## the gas-phase dissociation InHMe → InH + CH3
PBE0-D3(BJ)//ωB97X-D3(BJ) results
remark: not checked against measurements
bond dissociation energy at 0 K: 1.15 eV

## the reaction Ti(CH3)(NH3)Cl3* → Ti(CH3)Cl3* + NH3* on N/Ti-terminated TiN(100)
harmonic transition-state theory on r2SCAN+rVV10//rev-vdW-DF2 results
remark: the same calculation in rev-vdW-DF2 missed its lab check on barriers; only an estimate, as no saddle converged
log10 of the rate constant of the forward reaction in s⁻¹ at 200 °C: 6.3
log10 of the rate constant of the forward reaction in s⁻¹ at 300 °C: 7.8
log10 of the rate constant of the forward reaction in s⁻¹ at 400 °C: 8.8

## amorphous Ga2O3, Ga atom (neighbours O at 1.84, 1.85, 1.89 and 1.91 Å; nearest metal Ga at 3.11 Å; 3.72 Å from the defect) at an O vacancy holding one H (charge 0; as H on metal; the missing O was bonded to 3 Ga; nearest metals Ga at 1.8 Å, Ga at 2.2 Å, Ga at 2.2 Å, Ga at 3.0 Å and Ga at 3.2 Å)
LAK on r2SCAN geometries results
remark: not checked against measurements; a learned potential made the glass; the isotropic part lacks core polarization; this form is never the stable one in HSE06
a_iso for ⁶⁹Ga: 43.0 MHz
⁶⁹Ga principal HFCC (smallest in magnitude): 41.8 MHz
principal ⁶⁹Ga HFCC (middle in magnitude): 42.1 MHz
principal value of A(⁶⁹Ga) with the largest magnitude: 45.1 MHz

## gas-phase abstraction reaction of TaI5 with CH3 to give TaI4 and CH3I
ωB97M-V//ωB97X-D3(BJ) results
remark: this method missed its lab check on transition metals' reaction enthalpies; strong spin-orbit coupling is left out
enthalpy change of the reaction at 298 K: -80.3 kJ/mol
reaction Gibbs energy Δ_rG at 100 °C and 1 bar: -90.0 kJ/mol
reaction Gibbs energy Δ_rG at 200 °C and 1 bar: -92.4 kJ/mol
reaction Gibbs energy Δ_rG at 300 °C and 1 bar: -94.5 kJ/mol
reaction Gibbs energy Δ_rG at 400 °C and 1 bar: -96.5 kJ/mol

## bare Co(0001), reaction Ti(NMe2)4 → Ti(NMe2)3* + NMe2* (Ti(NMe2)4 = tetrakis(dimethylamido)titanium), 0.84 nm² cell, gas at 10 Pa
transition-state theory on optB88-vdW//r2SCAN+rVV10 results
remark: r2SCAN+rVV10 missed its lab check on sticking probabilities; crowded by its periodic images; the product can fall back, so it assumes a further step that takes 1 s; the saddle may be that of another motion
base-10 logarithm of the per-site net rate in s⁻¹ at 150 °C, assuming no competing reactions: 0.2
base-10 logarithm of the per-site net rate in s⁻¹ at 250 °C, assuming no competing reactions: -0.4
base-10 logarithm of the per-site net rate in s⁻¹ at 350 °C, assuming no competing reactions: -3.2
base-10 logarithm of the per-site net rate in s⁻¹ at 450 °C, assuming no competing reactions: -5.3

## the gas-phase reaction Li(NMe2) → LiH + MeN=CH2
transition-state theory on ωB97M-V//PBE0-D3(BJ) results
remark: not checked against measurements; the saddle lies below the separated products
common logarithm of the unimolecular rate coefficient in the high-pressure limit (s⁻¹), 200 °C: 1.9
common logarithm of the unimolecular rate coefficient in the high-pressure limit (s⁻¹), 300 °C: 4.6
common logarithm of the unimolecular rate coefficient in the high-pressure limit (s⁻¹), 400 °C: 6.5

## (101)-oriented alpha-cristobalite SiO2 with 4.9 surface NH2 sites per nm², band of the scissor of NH2 bonded to Si (one mode per cell) at the reacting site after the step N-H* + Hf(NEtMe)4 → N-Hf(NEtMe)3* + HNEtMe, 1.6 nm² surface cell
r2SCAN+rVV10 results
remark: such values missed their lab check in r2SCAN+rVV10; one of several forms of this termination; the product may have lower forms
harmonic wavenumber: 1570 1/cm
harmonic freq. (deuterated, H → D): 1170 1/cm

## near-interfacial (V_O + F) defect in the a-Al2O3/bixbyite In2O3(001) heterostructure, in the amorphous Al2O3, 5.2 Å away from interface 1
hybrid DFT (HSE06) results
remark: one site in one model; a nearby site is lower; a lower state of another sort isn't counted; a lower structure may be missing; includes a wider rearrangement of the stack; not checked against measurements
binding energy (positive if bound) relative to interstitial F 5.2 Å into the amorphous Al2O3 (Fermi level at the VBM of bixbyite In2O3): 2.60 eV
binding energy (positive if bound) relative to interstitial F 5.2 Å into the amorphous Al2O3 (Fermi level at mid-gap of bixbyite In2O3): 3.95 eV

## cubic boron arsenide (F-43m), point defect W_{B}, RTA at 300 K, 1×10²⁰ cm⁻³ defects in the -1 charge state, W displaced on relaxation into an interstitial–vacancy-like pair, without phonon–carrier scattering
r2SCAN + T-matrix and Boltzmann transport results
remark: this method missed its lab check on dopants that give free carriers; rough, as its electronic state depends on the k-points
phonon frequency at 50% cumulative lattice thermal conductivity: 1.0 THz
phonon mean free path at 50% cumulative thermal conductivity: 1900 nm

## acetylacetone (enol) adsorbed on chlorinated monoclinic HfO2(-111), with 2.3 terminal Cl and 6.9 bridging Cl per nm², intact molecule, surface coverage 0.76 nm^-2
HSE06-D3//r2SCAN+rVV10 results
remark: not checked against measurements
ΔE_ads (negative means binding): -0.62 eV

## fluorinated α-phase Al2O3(0001) with 15.3 F per square nanometre, reaction Al* + 3 F* + 3 SiH4(g) → Al vacancy + AlH3(g) + 3 SiH3F(g) at a top Al atom (originally bonded to 3 O and 3 F), 1.37 nm² supercell
ωB97M-V//r2SCAN+rVV10 results
remark: r2SCAN+rVV10 missed its lab check on which materials etch
overall reaction energy per atom removed: 6.41 eV

## a Si dangling bond (backed by two C and one N) near the interface of nitrided SiO2 on 4H-SiC(11-20), 0.6 Å into the 4H-SiC from interface 1, total charge 0, reaction: Si-H + NH3 → Si-NH2 + H2
HISS + transition-state theory with a kT/h prefactor results
remark: one path at one site in one model; a lower spin state wasn't relaxed; not checked against measurements
order of magnitude, log10(k/s⁻¹), of the forward rate with zero-point vibrational energy correction at 125 °C: -38.0
order of magnitude, log10(k/s⁻¹), of the forward rate with zero-point vibrational energy correction at 400 °C: -17.0
log10 of the ZPE-corrected reverse rate constant in s⁻¹ at 125 °C: -48.2
log10 of the ZPE-corrected reverse rate constant in s⁻¹ at 400 °C: -23.0

## gaseous NiCl2(OMe2), name: dichloro(dimethyl ether)nickel
ωB97M-V without VV10//ωB97X-D3(BJ) results
molecular dipole moment: 5.42 D

## gas-phase reaction TaHI4 → TaI3 + HI
r2SCAN-D4//ωB97M-V results
remark: not checked against measurements; the saddle lies below the separated products; the products need a change of spin
single-step barrier height in enthalpy at 298 K: 211.1 kJ/mol

## monoclinic ZrO2 of space group P21/c with a cation-site Ge fraction of 12.5%, dopants filling adjacent cation planes in sequence normal to the polar phase's b axis, relaxed lattice, Zr28Ge4O64 simulation cell
DFT (LDA) results
mean static dielectric constant at fixed strain: 18.9
ε_min^S (static, smallest principal value): 16.5
intermediate principal static dielectric constant at constant strain: 19.4
highest principal static k value at fixed strain: 20.8

## clean Si-Co-Si trilayer-terminated CoSi2(111), surface Si atom (bonded to 3 Co and 2 Si, and to N of the adsorbate; 0.1 Å above the adsorbate-free surface's top heavy atom; one of 3 alike) beside intact adsorbed Hf(NMe2)4, at a coverage of 0.91/nm²
RPBE ΔSCF on r2SCAN+rVV10 geometries results
remark: its lab check passed, but had no case like this
Si 2p3/2 BE (vs. E_F, one-point calibration to experiment): 99.46 eV
Si 2p3/2 binding energy shift relative to the substrate peak: -0.03 eV

## SiI3 adsorbed on Si-terminated tetragonal MoSi2(112) precovered with 7.3 Si per nm², 1.24 nm² cell
rev-vdW-DF2 results
remark: the surface itself rearranges; the layer rearranges into a lower form than its reference; the search may have missed a lower arrangement of the layer
shortest Si(adsorbate)–Si(surface) bond length: 2.36 angstrom
maximum I-Si bond length within the adsorbate: 2.50 angstrom

## the gas-phase dissociation SiCl2(NMe3) → SiCl2 + NMe3
r2SCAN-D4//ωB97X-D3(BJ) results
remark: not checked against measurements
bond dissociation energy at 0 K: 1.18 eV

## GaN (P63mc), interstitial H at the prismatic stacking fault on (11-20), with a shift of 1/2[1-101], charge +1
DFT (r2SCAN) results
Q_Bader(H), lowest-energy fault site: 0.34 e
shortest interatomic distance from H at its lowest-energy position in the fault: 1.026 angstrom
Bader charge on H in the bulk-like region far from the fault: 0.25 e
shortest interatomic distance to H at a site far from the fault: 1.009 angstrom

## In-doped AlN in the planar-constrained layered hexagonal phase (16.7% cation substitution, dopants sequentially filling neighboring (0001) planes), relaxed lattice, Al40In8N48 simulation cell
r2SCAN+rVV10 results
volume per cation site: 21.29 Å3
lattice parameter ratio c/a: 1.281

## zincblende GeSi, point defect H_{i}, ordered structure, -1 charge state, defect concentration 1×10²⁰ cm⁻³, electron-phonon scattering neglected
r2SCAN + T-matrix and Boltzmann transport results
remark: this method missed its lab check on dopants that give free carriers; the real, disordered material conducts heat much less well
phonon thermal conductivity degradation (T = 300 K): 36 %
additional thermal resistivity at 300 K: 4.4 m K/kW

## Cr + Y system (two neutral atoms in free space), lowest unrestricted SCF solution located
scalar-relativistic r2SCAN results
remark: spin-contaminated, so the true ground state's may differ
number of spin-up minus spin-down electrons with the atoms 2 Å apart: 3
number of spin-up minus spin-down electrons with the atoms 2.2 Å apart: 3

## freestanding monolayer 2H-MoTe2 with CH at the Te site
rev-vdW-DF2 results
remark: a carrier spreads over the cell; such values missed their lab check
(+1/0) level relative to the valence band maximum: -0.57 eV
(+1/0) level's depth below the conduction band minimum: 1.68 eV
(+1/0) charge transition level relative to the vacuum level: -5.65 eV
(0/-1) level relative to the valence band maximum: 0.31 eV
(0/-1) level's depth below the conduction band minimum: 0.80 eV
(0/-1) charge transition level relative to the vacuum level: -4.77 eV

## (100) face of β-ZrF4, ligand transfer F* + Hhfac → hfac* + HF, which hands hfac to a top Zr atom (originally bonded to 6 F), 1.54 nm² supercell
rev-vdW-DF2//r2SCAN+rVV10 results
remark: r2SCAN+rVV10 missed its lab check on barriers
activation energy E_a, referenced to the adsorbed state: 0.57 eV
transition-state energy relative to the separated reactants: -0.44 eV
reverse reaction barrier with the products still adsorbed: 0.31 eV
overall energy barrier, desorption included (largest energy rise from any state to any later state): 0.66 eV